DFT results

van der Waals bilayer of MoSSe in AbA BcB registry with the S sides of its two S-Mo-Se layers facing each other, anion sites in capitals, lowest plane first, at a biaxial strain of +2%; r2SCAN+rVV10 (remark: not checked against measurements); transferred electron density Δn (bottom layer → top layer): 2.27 ×10¹² cm⁻²